When Na<sub>4</sub>Ni<sub>3</sub>Pd<sub>3</sub> [Cm] is calculated with DFT-LDA, the magnetization M is 0.13 μ_B/atom.

We ran optB86b-vdW on BaSrCaFeO5 [Imm2] (at 4 GPa) and found that its magnetization M is 0.25 μ_B/atom.

We ran HISS on Fe<sub>3</sub>AlGe<sub>2</sub> [Cmmm] and found that its magnetization M is 1.25 μ_B/atom.

When V<sub>2</sub>MnIr<sub>3</sub> [P4/mmm] is calculated with HSE, the magnetization M is 1.34 μ_B/atom.

We ran TM on manganic fluoride (MnF<sub>3</sub>) [Pm-3m] and found that its magnetization M is 1.00 μ_B/atom.

When Ir<sub>2</sub>Ni [P-3m1] ([11-20] axis strained uniaxially by +2%) is calculated with r2SCAN+SOC, the magnetization M is 0.19 μ_B/atom.

We ran r2SCAN+rVV10 on CoPt2Sn [P4/mmm] (remark: not the ground state) and found that its magnetization M is 0.47 μ_B/atom.

We ran r²SCAN on Ta4TiC2N3 [P3m1] and found that its magnetization M is 0.07 μ_B/atom.